Formula & Case & Method & Remark & Packing density with the lowest energy per molecule among 2.39, 2.98 and 3.98 [molecules/nm²] \\
\hline
wurtzite ZnO, clean (10-10) surface & ordered monolayer of the phosphonic acid C11H25O3P (R-PO(OH)2 → RPO3H* + H*, R = undecyl, H* on a surface anion) & rev-vdW-DF2 & this kind of calculation missed its lab check; at one density or more, a proton has passed between the heads, so the equation gives their average form; at one density or more, protons moved, so the layer isn't quite the equation's product & 2.39 \\